Calculated properties

According to r²SCAN, YPdPb (space group P$\bar{6}$2m, no. 189) has a 6p orbital population per Pb atom (occupied states) of 2.8 and an occupied Pb 6p band centre relative to E$_{F}$ of -2.78 eV.

According to r²SCAN, Sc$_{3}$Co$_{7}$B$_{2}$ (space group R$\bar{3}$m, no. 166) has a 3d orbital population per Sc atom (occupied states) of 1.9, an occupied Sc 3d band centre relative to E$_{F}$ of -2.24 eV, a 3d orbital population per Co atom (occupied states) of 7.8, an occupied Co 3d band centre relative to E$_{F}$ of -2.48 eV, a 2p orbital population per B atom (occupied states) of 2.8 and an occupied B 2p band centre relative to E$_{F}$ of -4.26 eV.

At the r2SCAN+U level, LiMg$_{14}$MnO$_{16}$ (space group Pmmm, no. 47) shows a 3d orbital population per Mn atom (occupied states) of 5.0, a mean energy of the filled manganese 3d states measured from the valence band edge of -4.45 eV, a 2p orbital population per O atom (occupied states) of 5.5 and a mean energy of the filled oxygen 2p states measured from the valence band edge of -3.55 eV.

At the r2SCAN+rVV10 level, Cs3NbBr7 (space group Cm) shows a 5p orbital population per Cs atom (occupied states) of 6.0, a mean energy of the filled cesium 5p states measured from the valence band edge of -8.28 eV, a 4d orbital population per Nb atom (occupied states) of 3.6, a 4p orbital population per Br atom (occupied states) of 5.5 and a mean energy of the filled bromine 4p states measured from the valence band edge of -2.83 eV.

At the r²SCAN level, TlAlIrO$_{6}$ (space group P$\bar{3}$1c, no. 163) shows a 6s orbital population per Tl atom (occupied states) of 0.8, a mean energy of the filled thallium 6s states measured from the valence band edge of -5.93 eV, a 6p orbital population per Tl atom (occupied states) of 0.7, a mean energy of the filled thallium 6p states measured from the valence band edge of -4.11 eV, a 3p orbital population per Al atom (occupied states) of 0.6 and a mean energy of the filled aluminum 3p states measured from the valence band edge of -4.58 eV.

According to r²SCAN, Zr4AlAs (space group P4/mcc) has a 4p orbital population per As atom (occupied states) of 3.6 and an occupied As 4p band centre relative to E$_{F}$ of -4.10 eV.

At the r2SCAN+rVV10 level, C5H11IN2OS (space group P-1) shows a 2p orbital population per C atom (occupied states) of 2.8, a mean energy of the filled carbon 2p states measured from the valence band edge of -5.48 eV, a 1s orbital population per H atom (occupied states) of 0.6, a mean energy of the filled hydrogen 1s states measured from the valence band edge of -6.14 eV, a 2p orbital population per O atom (occupied states) of 5.0 and a mean energy of the filled oxygen 2p states measured from the valence band edge of -4.53 eV.

At the r²SCAN level, SmMnSi$_{2}$ (space group Cmcm, no. 63) shows a 5d orbital population per Sm atom (occupied states) of 2.4, an occupied Sm 5d band centre relative to E$_{F}$ of -2.74 eV, a 3d orbital population per Mn atom (occupied states) of 5.8, an occupied Mn 3d band centre relative to E$_{F}$ of -2.58 eV, a 3p orbital population per Si atom (occupied states) of 3.0 and an occupied Si 3p band centre relative to E$_{F}$ of -3.69 eV.

At the r2SCAN+U level, K2BaPu2O7 (space group I4/mmm) shows a 5f orbital population per Pu atom (occupied states) of 4.7, a mean energy of the filled plutonium 5f states measured from the valence band edge of -1.77 eV, a 2p orbital population per O atom (occupied states) of 4.8 and a mean energy of the filled oxygen 2p states measured from the valence band edge of -2.36 eV.

According to r²SCAN, olivine-type Mn$_{2}$GeSe$_{4}$ has a 3d orbital population per Mn atom (occupied states) of 5.3, a mean energy of the filled manganese 3d states measured from the valence band edge of -3.25 eV, a 4s orbital population per Ge atom (occupied states) of 1.3, a mean energy of the filled germanium 4s states measured from the valence band edge of -10.31 eV, a 4p orbital population per Ge atom (occupied states) of 2.2 and a 4p orbital population per Se atom (occupied states) of 4.7.

According to r²SCAN, La$_{3}$Cu$_{2}$Sn$_{3}$ (space group Cmcm, no. 63) has a 5d orbital population per La atom (occupied states) of 2.2, an occupied La 5d band centre relative to E$_{F}$ of -1.89 eV, a 4f orbital population per La atom (occupied states) of 0.1, an occupied La 4f band centre relative to E$_{F}$ of -1.41 eV, a 3d orbital population per Cu atom (occupied states) of 9.7 and an occupied Cu 3d band centre relative to E$_{F}$ of -3.02 eV.

According to r²SCAN, NdMnGeH (space group P4/nmm, no. 129) has a 5d orbital population per Nd atom (occupied states) of 2.1, an occupied Nd 5d band centre relative to E$_{F}$ of -3.34 eV, a 3d orbital population per Mn atom (occupied states) of 5.5, an occupied Mn 3d band centre relative to E$_{F}$ of -3.47 eV, a 4s orbital population per Ge atom (occupied states) of 1.4 and an occupied Ge 4s band centre relative to E$_{F}$ of -9.07 eV.

At the r²SCAN level, SrYAu$_{2}$Ga$_{4}$ (space group Amm2, no. 38) shows a 4p orbital population per Ga atom (occupied states) of 2.4 and an occupied Ga 4p band centre relative to E$_{F}$ of -3.11 eV.

According to r²SCAN, Y$_{2}$CuGa (space group P4/mmm, no. 123) has a 4d orbital population per Y atom (occupied states) of 2.1, an occupied Y 4d band centre relative to E$_{F}$ of -2.03 eV, a 3d orbital population per Cu atom (occupied states) of 9.7, an occupied Cu 3d band centre relative to E$_{F}$ of -3.14 eV, a 4s orbital population per Ga atom (occupied states) of 1.2 and an occupied Ga 4s band centre relative to E$_{F}$ of -6.33 eV.

According to r²SCAN, ordered Zr$_{0.5}$Ti$_{0.5}$Mn$_{2}$ (space group C2/m, no. 12) has a 4d orbital population per Zr atom (occupied states) of 3.3, an occupied Zr 4d band centre relative to E$_{F}$ of -1.74 eV, a 3d orbital population per Ti atom (occupied states) of 2.9, an occupied Ti 3d band centre relative to E$_{F}$ of -1.37 eV, a 3d orbital population per Mn atom (occupied states) of 5.7 and an occupied Mn 3d band centre relative to E$_{F}$ of -2.78 eV.

According to r²SCAN, Fe$_{6}$CoGe (space group R$\bar{3}$m, no. 166) has a 3d orbital population per Fe atom (occupied states) of 6.8, an occupied Fe 3d band centre relative to E$_{F}$ of -2.76 eV, a 3d orbital population per Co atom (occupied states) of 7.7, an occupied Co 3d band centre relative to E$_{F}$ of -2.93 eV, a 4s orbital population per Ge atom (occupied states) of 1.5 and an occupied Ge 4s band centre relative to E$_{F}$ of -10.10 eV.